Computed values

With DFT-r2SCAN, we obtain for Pt5Ag6 [C2/m] a reflectance at 450 nm of 55 %, a reflectance at 550 nm of 60 %, a reflectance at 633 nm of 63 % and a reflectance at 650 nm of 64 %. Calculations on CuAu2Te4 [C2/m] with DFT-r2SCAN yield a reflectance at 450 nm of 52 %, a reflectance at 550 nm of 63 %, a reflectance at 633 nm of 80 % and a reflectance at 650 nm of 82 %. With DFT-r2SCAN, we obtain for Mg5In2Ga5 [C2/m] a reflectance at 450 nm of 84 %, a reflectance at 550 nm of 83 %, a reflectance at 633 nm of 83 % and a reflectance at 650 nm of 82 %. With DFT-r2SCAN, we obtain for Y2Cu2B2CN [P4mm] a reflectance at 450 nm of 36 %, a reflectance at 550 nm of 44 %, a reflectance at 633 nm of 57 % and a reflectance at 650 nm of 58 %. Calculations on ScMgZrAg [P4mm] with DFT-r2SCAN yield a reflectance at 450 nm of 63 %, a reflectance at 550 nm of 61 %, a reflectance at 633 nm of 66 % and a reflectance at 650 nm of 67 %. With DFT-r2SCAN, we obtain for Mg4In2Bi [I-42d] a reflectance at 450 nm of 74 %, a reflectance at 550 nm of 74 %, a reflectance at 633 nm of 76 % and a reflectance at 650 nm of 76 %. With DFT-r2SCAN, we obtain for Mg3Ni9GeC2 [P-3m1] a reflectance at 450 nm of 43 %, a reflectance at 550 nm of 55 %, a reflectance at 633 nm of 60 % and a reflectance at 650 nm of 60 %. Calculations on LiCaGe2 [Pnma] with DFT-r2SCAN yield a reflectance at 450 nm of 42 %, a reflectance at 550 nm of 37 %, a reflectance at 633 nm of 33 % and a reflectance at 650 nm of 33 %.